Calculated properties

Compound & Symmetry & Case & Method & Remark & Result \\
\hline
a-InGaO (In:Ga = 1:1) & - & Ga atom (bonded to 4 O; 2.74 Å from the defect) at interstitial H (charge -1; as H on metal; nearest metals In at 1.8 Å, Ga at 2.7 Å, In at 2.8 Å, Ga at 2.9 Å and Ga at 3.1 Å) & LAK on r2SCAN geometries & such values missed their lab check; a learned potential made the glass; usually not the lowest form at this charge & quadrupole coupling C_Q of ⁷¹Ga -17.8 MHz \\
atomic Si adsorbed on Si-terminated NbSi$_2$(10-12) & - & surface cell area 1.53 nm² & r2SCAN+rVV10//rev-vdW-DF2 & not checked against measurements & mean formation energy per adsorbate (0.7 per nm², against SiH4(g) and H2(g)) -0.24 eV; mean formation energy per adsorbate (7.8 per nm², against SiH4(g) and H2(g)) -0.25 eV; mean formation energy per adsorbate (9.8 per nm², against SiH4(g) and H2(g)) -0.18 eV; mean formation energy per adsorbate (11.7 per nm², against SiH4(g) and H2(g)) -0.12 eV; mean formation energy per adsorbate (13.7 per nm², against SiH4(g) and H2(g)) -0.09 eV \\
C54 TiSi2(001) under a thin melt-quenched SiO2 layer deposited with about 4 extra O atoms per nm² & - & layer of 42 atoms per nm², mean of 2 samples, 157 Å² surface cell, with a the shortest axis and c the longest & LAK + Boltzmann transport & the same calculation in r2SCAN missed its lab check on pure metals; a learned potential made the layer; the bare face reconstructs in this cell & diffuseness 1 - p of electron scattering (share of drift momentum lost, 0 if specular) 0.826; added resistivity times thickness per surface of a thick film (averaged over current directions) 13.52 μΩ cm nm; added resistivity times thickness per surface of a thick film (current along [100]) 15.24 μΩ cm nm; added resistivity times thickness per surface of a thick film (current along [010]) 11.77 μΩ cm nm \\
diamond cubic Si & - & N$_{\mathrm{i}}$, charge 0, Cs symmetry, local vibrational mode: the highest of 4 & PBEsol at r2SCAN's lattice & - & harmonic wavenumber (64-site cell, one k-point) 881 cm-1 \\
4H-polytype SiC, (000-1) surface with bilayer steps, remaining dangling bonds terminated by H & - & reaction SiHCl(g) → SiHCl* (addition to dangling bonds; the Si atom bridges the two sites) at an atom of a step's edge and the lower terrace's nearest (bare Si and bare C), 2.62 nm² surface cell & r2SCAN+rVV10 & - & length of the new Si-Si bond in the product 2.50 Å; length of the new Si-C bond in the product 1.91 Å \\
hexagonal GaN & - & Fe$_{\mathrm{i}}$, lowest-energy configuration for each charge state & HSEsol & not checked against measurements & relaxation volume (charge +1, Fermi level at the valence band top) 10.9 Å³; relaxation volume (charge +1, Fermi level at the conduction band bottom) 16.8 Å³; slope of the formation energy with tensile biaxial strain in the (001) plane (charge +1, Fermi level at the valence band top) -282 meV/%; slope of the formation energy with tensile strain under uniaxial stress along [100] (charge +1, Fermi level at the valence band top) -94 meV/% \\
bare Al(111) & - & Cl atom (bonded to Al of the surface; Cl-surface Al 2.09 Å) of the adsorbed product of the step MoO2Cl* → MoO2* + Cl* (earlier: MoO2Cl2 dissociates at its bond to Cl), coverage 0.91 per nm² & r2SCAN on r2SCAN+rVV10 geometries & the product may have lower forms & Bader charge of Cl (ground state) -0.81 e; Bader charge of Cl (with the core hole, counting its charge) -0.04 e; adsorbate's gain of Bader electrons with the core hole (which overstates the charge transfer) 0.36 \\
gas-phase reaction TaH5 + HF → TaH4F + H2 & - & - & transition-state theory on PBE0-D3(BJ) & not checked against measurements; the reactants first form a complex; the barrier from the reactants' complex may be much higher; at the collision or kT/h limit & log10 of the rate per molecule in s⁻¹ under 100 Pa of the co-reactant (200 °C) 7.0; log10 of the rate per molecule in s⁻¹ under 100 Pa of the co-reactant (300 °C) 6.9 \\
SiHCl adsorbed on the (010) surface of NiSi with mixed Ni/Si termination (lattice parameters b < a < c) & - & - & RPBE//rev-vdW-DF2 & the same calculation in rev-vdW-DF2 missed its lab check & formation energy (against SiH4(g), HCl(g) and H2(g)) -1.46 eV \\
In-Ga-Zn oxide (amorphous, 4:1:1 metal atomic ratio) & - & In atom (neighbours O at 2.05, 2.14, 2.15, 2.17 and 2.19 Å; nearest metal In at 3.25 Å; 5.21 Å from the defect) at an O vacancy holding one H (charge 0; as H on metal; the missing O was bonded to 3 In and 1 Ga; nearest metals In at 2.1 Å, In at 2.4 Å, Ga at 2.6 Å, In at 3.0 Å and In at 3.0 Å) & LAK on r2SCAN geometries & not checked against measurements; a learned potential made the glass; the isotropic part lacks core polarization; this form is never the stable one in HSE06 & isotropic ¹¹⁵In hyperfine coupling 55.9 MHz; principal ¹¹⁵In hyperfine value (smallest in size) 52.9 MHz; principal ¹¹⁵In hyperfine value (middle in size) 53.0 MHz; principal ¹¹⁵In hyperfine value (largest in size) 61.7 MHz \\
gas-phase dissociative ionization e⁻ + TaCl(NMe2) → Ta(NMe2)⁺ + Cl + 2 e⁻ & - & - & r2SCAN-D4//ωB97X-D3(BJ) & not checked against measurements; a ground state's spin is unsure & thermochemical threshold energy at 0 K 11.55 eV \\
the reaction W(CH3)2* → W(CH3)* + CH3* on W(110) & - & - & r2SCAN+rVV10//rev-vdW-DF2 & this method puts whole depositions too far uphill & reaction energy (each species adsorbed separately) 0.23 eV \\
one Cs atom on free-standing pristine monolayer 1H-WSe2 & - & - & RPBE on r2SCAN+rVV10 geometries & the same calculation in r2SCAN+rVV10 missed its lab check & binding energy (at its deepest site, against the free atom, positive if bound) 0.62 eV; energy relative to the free atom (at the transition state for passing through) 11.15 eV \\
gaseous SnMe2I2 & - & name: diiododimethyltin & binary-encounter-Bethe (BEB) theory on Hartree-Fock orbitals with an ωB97M-V threshold & not checked against measurements & total electron-impact ionization cross section at 70 eV 19.7 Å²; total electron-impact ionization cross section at 100 eV 18.2 Å²; total electron-impact ionization cross section at 200 eV 13.4 Å²; total electron-impact ionization cross section at 500 eV 7.45 Å²; total electron-impact ionization cross section at 1000 eV 4.41 Å² \\
the reaction SiF4* → SiF3* + F* on Si-terminated tetragonal WSi2(112) & - & - & r2SCAN+rVV10//rev-vdW-DF2 & not checked against measurements & reaction energy (each species adsorbed separately) -1.12 eV \\
bare Ge(100)-p(2×2) buckled-dimer surface & - & etch step (*Ge)2(*GeCl)GeCl → (*Ge)2GeCl2 + *Ge (Cl moving from its neighbour; once the site has reacted with 1 Cl2), 1.28 nm² surface cell & RPBE//r2SCAN+rVV10 & r2SCAN+rVV10 missed its lab check on barriers & activation barrier 1.47 eV \\
HfSiO$_4$ & I4$_1$/amd & v$_{\mathrm{Hf}}$, charge +1, spin 1/2, about C1 symmetry, nucleus: O with 1 Si at 1.70 Å and 1 Hf at 2.34 Å, with the most spin & r2SCAN on HSE06 geometries & the state is in doubt; in a test radical the isotropic part was over 25% off the all-electron value & isotropic ¹⁷O hyperfine coupling a -89.7 MHz; axial ¹⁷O hyperfine coupling b (A∥ = a + 2b) -120 MHz \\
clean TiN(100) surface & - & O atom (bonded to Ti of the surface) of the adsorbed product of the step RuO4 → RuO3* + O*, surface coverage 0.86 nm⁻² & PBEsol ΔSCF on r2SCAN+rVV10 geometries & not checked against measurements; may be in another magnetic state; the product may have lower forms & core-level O 1s binding-energy shift (relative to O bonded to Ru in gaseous RuO4, after adding the adsorbate-free surface's work function) -7.60 eV \\
conversion of HCl and GaCl$_2$(AsH$_2$)(H$_2$O) to AsH$_3$ and GaCl$_3$(H$_2$O) in an aqueous medium & - & 1 molar in pure water, molecules treated as undissociated, explicit solvent omitted & PBE0-D3(BJ)/SMD//B3LYP-D4 & checked against only a few measurements & Gibbs energy of reaction at 25 °C -48.7 kJ/mol \\
hydroxyl-terminated α-Al$_2$O$_3$(0001) at a bridging OH coverage of 15.3 nm⁻² & - & F atom (in F4HMoO; bonded to Mo) of the adsorbed product of the step O-MoF5* + H2O → O-MoF4(OH)* + HF (earlier: MoF6 binds at O-H and loses F as HF), surface coverage 0.73 nm⁻² & HSE06 ΔSCF on r2SCAN+rVV10 geometries & its lab check passed, but had no case like this; the product may have lower forms; less sure, as electrons probably drifted into a level that the hole pulls down & core-level F 1s binding energy (from the vacuum level of the adsorbate-free surface, calibrated to one measured line) 688.84 eV \\
nonpolar layered hexagonal ZnO in which the layers are held flat and magnesium substitutes for 50% of all cations while occupying only alternate basal layers & - & Zn$_{24}$Mg$_{24}$O$_{48}$ supercell, cell shape and volume relaxed to zero stress & LDA & the same calculation in HSE06 missed its lab check & theoretical band gap (counting any defect levels) 1.3 eV \\
In-Ga-Zn oxide (amorphous, 2:1:2 metal atomic ratio) & - & In atom (bonded to 5 O at 2.08 to 2.20 Å), quenched, defect-free, sample ID 3 & r²SCAN & such values missed their lab check, which had only other elements; a learned potential made the glass & quadrupole coupling C_Q of ¹¹⁵In -167 MHz; field-gradient asymmetry η 0.58 \\
In-Ga-Zn oxide (amorphous, 2:1:1 metal atomic ratio) & - & In atom (neighbours O at 2.09, 2.14, 2.16, 2.17, 2.25 and 2.30 Å; nearest metal Zn at 2.91 Å; 4.92 Å from the defect) at an O vacancy (charge +1; the missing O was bonded to 2 In and 1 Ga; nearest metals In at 2.0 Å, In at 2.1 Å, Ga at 2.8 Å, Zn at 3.7 Å and Ga at 3.8 Å) & HSE06 on r2SCAN geometries & not checked against measurements; a learned potential made the glass; this method's Ga and In couplings were 30 to 70% too small in two measured radicals; the isotropic part lacks core polarization; this form is never the stable one in HSE06 & isotropic ¹¹⁵In hyperfine coupling 20.6 MHz; principal ¹¹⁵In hyperfine value (smallest in size) 19.6 MHz; principal ¹¹⁵In hyperfine value (middle in size) 19.8 MHz; principal ¹¹⁵In hyperfine value (largest in size) 22.4 MHz \\
adsorbate-free Mo (110) facet & - & Cl atom (in Cl3Mo; bonded to Mo, and to Mo of the surface) of the adsorbed product of the step MoCl4* → MoCl3* + Cl* (earlier: MoCl5 dissociates at its bond to Cl), surface coverage 0.89 nm⁻² & r2SCAN+rVV10 & the product may have lower forms & bond length Cl-Mo 2.46 Å; bond length Cl-Mo (to the surface) 2.51 Å; height above the adsorbate-free surface's top heavy atom 2.6 Å \\